Simulation summary

At the DD-PBE0 on HSE06 geometries level, a defect pair of a Li interstitial defect and an In-for-Hf substitution in monoclinic HfO2 [No. 14] (spin-1/2 center with charge +1 and roughly C1 symmetry) shows a net spin on all the Hf atoms of -0.04 electrons, a net spin on all the In atoms of 0.00 electrons, a net spin on all the Li atoms of 0.00 electrons and a net spin on all the O atoms of 1.03 electrons.